First-principles data

formula; space group; case; functional; remark; result
m-HfO₂; -; interstitial Li next to a substitutional La impurity at the Hf site (Liᵢ–La_Hf), charge +2, spin 1, about C1 symmetry, nucleus: Hf with 7 O at 2.04 to 2.20 Å and 1 Li at 2.51 Å, 2.08 Å from the atom with the most spin; HSE06; -; "∫(ρ↑ − ρ↓) dV over the atom's Voronoi cell -0.020 electrons; s-orbital spin population in the atom's PAW sphere -0.001 electrons; p-projected spin magnetization within the atom's PAW sphere -0.001 electrons; integrated d spin density inside the atomic PAW sphere -0.021 electrons"
c-Si; -; interstitial Rh (Rhᵢ), charge +1, spin 1, about Td symmetry, nucleus: Si with 4 Si at 2.35 Å, 4.75 Å from the atom with the most spin, mean of 4 alike; r2SCAN on HSE06 geometries; -; ∫(ρ↑ − ρ↓) dV over the atom's Voronoi cell -0.001 electrons
4H-SiC; P6₃mc; C self-interstitial next to a substitutional S impurity at the C site (Cᵢ–S_C), 4H polytype, charge +1, spin 1/2, on the hexagonal site of C, about C1 symmetry, nucleus: C with 1 C at 1.42 Å and 2 Si at 1.73 to 1.97 Å, part of the defect and with the most spin; r2SCAN on HSE06 geometries; -; ∫(ρ↑ − ρ↓) dV over the atom's Voronoi cell 0.529 electrons
rutile GeO2; P42/mnm; Cu on Ge's site, charge -2, spin 1/2, about C2h symmetry, nucleus: Cu with 6 O at 1.95 to 2.05 Å, part of the defect and with the most spin; HSE06; -; "∫(ρ↑ − ρ↓) dV over the atom's Voronoi cell 0.800 electrons; s-orbital spin population in the atom's PAW sphere 0.008 electrons; p-projected spin magnetization within the atom's PAW sphere -0.002 electrons; integrated d spin density inside the atomic PAW sphere 0.801 electrons"
monoclinic ZrO2; P21/c; Ag on Zr's site, charge -2, spin 1/2, about C1 symmetry, nucleus: Zr with 7 O at 1.97 to 2.28 Å, 3.84 Å from the atom with the most spin; HSE06; -; "∫(ρ↑ − ρ↓) dV over the atom's Voronoi cell 0.007 electrons; s-orbital spin population in the atom's PAW sphere 0.001 electrons; p-projected spin magnetization within the atom's PAW sphere 0.001 electrons; integrated d spin density inside the atomic PAW sphere 0.006 electrons"
zinc-blende GaP; F-43m; Si on Ga's site next to a vacancy of Ga, charge +1, spin 3/2, about Cs symmetry, nucleus: P with 3 Ga at 2.34 to 2.37 Å, 3.92 Å from the atom with the most spin, mean of 2 alike; HSE06; the ground state is unsure; "∫(ρ↑ − ρ↓) dV over the atom's Voronoi cell 0.621 electrons; s-orbital spin population in the atom's PAW sphere 0.025 electrons; p-projected spin magnetization within the atom's PAW sphere 0.326 electrons; integrated d spin density inside the atomic PAW sphere -0.001 electrons"
Si2N2O; Cmc21; Cr on Si's site, charge -1, spin 3/2, about C1 symmetry, nucleus: Si with 1 O at 1.63 Å and 3 N at 1.68 to 1.74 Å, 3.17 Å from the atom with the most spin; DD-PBE0 on HSE06 geometries; -; ∫(ρ↑ − ρ↓) dV over the atom's Voronoi cell 0.009 electrons
HfZrO₄; Pc; substitutional Sc impurity at the Hf site next to a substitutional Al impurity at the Hf site (Sc_Hf–Al_Hf), polar orthorhombic phase, Hf and Zr in alternate (001) planes, charge -1, spin 1/2, about C1 symmetry, nucleus: Hf with 7 O at 2.03 to 2.31 Å, 4.81 Å from the atom with the most spin; HSE06; this charge is never the stable one; ∫(ρ↑ − ρ↓) dV over the atom's Voronoi cell 0.001 electrons